1. Ga16Al16BiAs31 [No. 42]: r2SCANh formation energy per atom -0.54 eV/atom
2. CdSbAs [No. 156]: r2SCAN+rVV10 formation energy per atom 0.05 eV/atom
3. In2TeO6 [No. 150]: DFT-r2SCAN formation energy per atom -1.58 eV/atom
4. Lu2ReIr3 [No. 194]: DFT-r2SCAN formation energy per atom -0.78 eV/atom